Computed values

Within r²SCAN, CaY5 (No. 38) is found to have an electrons per atom (filled shells, Y 4d) of 2.1 and a band centre from the Fermi level (filled shells, Y 4d) of -0.99 eV. Within r²SCAN+rVV10, CdAlI4 (No. 2) is found to have a volume of 38.8 Å³/atom. Within r²SCAN, TlPdF6 (No. 2) is found to have a mean Bader charge (Tl) of 1.97 e, a mean Bader charge (Pd) of 1.67 e and a mean Bader charge (F) of -0.61 e. Within r²SCAN+rVV10, RbPa2Se5 (No. 71) is found to have a formation energy of -1.62 eV/atom. Cs2K2B10O17 (No. 15) was studied in r²SCAN, where its elastic constant (C44) equals 44.6 GPa, its elastic constant (C55) equals 20.7 GPa, its elastic constant (C66) equals 6.7 GPa, its elastic constant (C15) equals -11.0 GPa, its elastic constant (C25) equals 4.5 GPa and its elastic constant (C35) equals -33.4 GPa. Within r²SCAN, Ba4Au (No. 221) is found to have a bulk modulus of 15 GPa. Ba2Pd7Al12 (No. 174) was studied in r²SCAN, where its formation energy equals -0.69 eV/atom. YScPtZn (No. 216) was studied in r²SCAN, where its permittivity at 633 nm (ε1) equals -4.6 and its permittivity at 633 nm (ε2) equals 7.2. fct iron platinum was studied in r²SCAN, where its interband ε2 (0.5 eV) equals 7.3, its interband ε2 (0.75 eV) equals 9.3, its interband ε2 (1 eV) equals 11, its interband ε2 (1.25 eV) equals 17, its interband ε2 (1.5 eV) equals 21 and its interband ε2 (2 eV) equals 29. Within r²SCAN+U, Li4CrNbW2O12 (No. 1) is found to have a formation energy of -2.46 eV/atom. FeCo2GaN (No. 123) was studied in r²SCAN, where its nearest neighbours (Co–N) equals 1.86 Å, its nearest neighbours (Fe–N) equals 1.89 Å and its nearest neighbours (Fe–Ga) equals 2.63 Å. Within r²SCAN, ScNb3S6 (No. 182) is found to have an electron mass (in the ab plane) of 1.2 m_e and an electron mass (along c) of 0.67 m_e. PaCo2Ir (No. 123) was studied in r²SCAN, where its field gradient Vzz (Co) equals -2.66 ×10²¹ V/m², its field gradient's asymmetry (Co) equals 0.95, its quadrupole coupling size (Co) equals 27.0 MHz and its highest NQR line (Co) equals 5.23 MHz. Within r²SCAN, Sr2IrPd3Sb4 (No. 115) is found to have a mean Bader charge (Sr) of 1.44 e, a mean Bader charge (Ir) of -1.00 e, a mean Bader charge (Pd) of -0.67 e and a mean Bader charge (Sb) of 0.03 e. La2C2F (No. 15) was studied in r²SCAN, where its mean interband ε2 from 800 to 2500 nm equals 13. Within r²SCAN, Zr6GaAl (No. 187) is found to have a formation energy of -0.31 eV/atom. Within HSE06, CdReO4Cl (C2/m) is found to have a calculated least direct gap of 4.39 eV, a calculated band gap with spin-orbit coupling of 4.32 eV and a calculated least direct gap with spin-orbit coupling of 4.36 eV. RbTl2USe4 (P2/m) was studied in r²SCAN+rVV10, where its largest spin moment within a sphere equals 1.44 μB. Within r²SCAN, La2Y3Sn2 (No. 12) is found to have a mean Bader charge (La) of 1.02 e, a mean Bader charge (Y) of 0.89 e and a mean Bader charge (Sn) of -2.36 e. Sr2NiCoO6 (I4/mmm) was studied in r²SCAN+U, where its volume equals 11.2 Å³/atom. Within r²SCAN, Ti3SbN (No. 12) is found to have an electrons per atom (filled shells, N 2p) of 4.1 and a band centre from the Fermi level (filled shells, N 2p) of -5.59 eV. LaMg2Ag2In2 (No. 166) was studied in r²SCAN, where its bulk modulus equals 58 GPa. CaCd2In (No. 63) was studied in r²SCAN, where its width of hyperbolic range equals 0.00 eV and its mean interband ε2 from 800 to 2500 nm equals 25. Within r²SCAN, SrPt2Ge (No. 62) is found to have an interband ε2 (3 eV) of 12 and an interband ε2 (5 eV) of 6.2. Within r²SCAN, MgBe2N2 (No. 164) is found to have a gap slope with pressure of 16.0 meV/GPa, a calculated gap slope with log volume of -3.17 eV, a calculated least direct gap slope with log volume of -11.7 eV and a hydrostatic bulk modulus of 198 GPa. Within r²SCAN, ZrCoRhGa (No. 216) is found to have a formation energy of -0.68 eV/atom. Within r²SCAN+U, Sr3CoInO6 (R-3c) is found to have a calculated band gap of 3.25 eV. HgCr(SeO4)2 (C2/m) was studied in r²SCAN shifted to the HSE06 gap, where its refractive index at 589 nm (nearly perpendicular to the ac plane) equals 1.59, its refractive index at 589 nm (at 16° from a) equals 1.98 and its refractive index at 589 nm (at 8° from c) equals 2.28. Sc5MgIn6 (No. 71) was studied in r²SCAN, where its shear modulus equals 41.4 GPa, its Young's modulus equals 104 GPa, its Poisson ratio equals 0.25, its density equals 5.85 g/cm³, its hydrostatic bulk modulus equals 69.2 GPa and its universal anisotropy index equals 0.32. Within r²SCAN, Ta6W5Rh (Immm) is found to have a resistivity times mean free path along worst axis of 13.1 ×10⁻¹⁶ Ω m². NaSmTe2 (No. 166) was studied in r²SCAN+rVV10, where its mean Bader basin volume (Na) equals 10.1 Å³, its mean Bader basin volume (Sm) equals 19.9 Å³ and its mean Bader basin volume (Te) equals 49.2 Å³. Within r²SCAN, Cs4Mg3F10 (No. 64) is found to have a mean Bader basin volume (Cs) of 33.6 Å³, a mean Bader basin volume (Mg) of 4.5 Å³ and a mean Bader basin volume (F) of 15.5 Å³.